Simulation summary

* [Au(C₃H₃O₄)(H₂O)₃]2+ (solvent: water), square planar, singlet, ligand bound by 1 carboxyl O, protonated at carboxyl O; ligand, in any protonation state: malonate: B3LYP-D4/C-PCM with 12 explicit outer waters (remark: a species may have a lower form) average Au–O(carboxyl) bond length 1.992 Å, mean Au–O(aqua) distance 2.008 Å, number of hydrogen bonds accepted from the solute by outer-shell water molecules 6, number of H-bonds accepted from outer-shell waters 4